Computed values

Task: estimate the GGA-PBEsol result for PbZnSeTe [P3m1] (on the lattice of CdZnSeTe).
Answer: calculated band gap 0.00 eV

Q: What does HSE give for La6Zn4AlSi [I4/mmm]?
A: The calculated band gap is 0.00 eV.

Task: estimate the r²SCAN+D3(BJ) result for Ga3InTe3S [P3m1] (under an applied pressure of 2 GPa).
Answer: calculated band gap 0.64 eV

Task: estimate the HSE result for ZrTa5CN2 [P3m1].
Answer: calculated band gap 0.00 eV

Q: What does HISS give for SnMo5 [Cmmm]?
A: The calculated band gap is 0.00 eV.

Task: estimate the HSE result for chalcopyrite SnMgP2.
Answer: calculated band gap 2.13 eV

Task: estimate the r²SCAN result for GeTiO3 [R-3].
Answer: calculated band gap 1.37 eV

Q: What does HSE give for ScPdAg [I4mm]?
A: The calculated band gap is 0.00 eV.